[r2SCAN+U and HSE06] AlCrGa2O6 (R3): ωLO,max = 776 cm-1
[HSE06 + SOC] BiCuMo2O8 (P1), electrons: Seebeck coefficient at 900 K and a carrier concentration of 1e+18 cm⁻³ = -789 μV/K, Seebeck coefficient at 900 K and a carrier concentration of 1e+19 cm⁻³ = -591 μV/K, Seebeck coefficient at 900 K and a carrier concentration of 1e+20 cm⁻³ = -393 μV/K, Seebeck coefficient at 900 K and a carrier concentration of 1e+21 cm⁻³ = -196 μV/K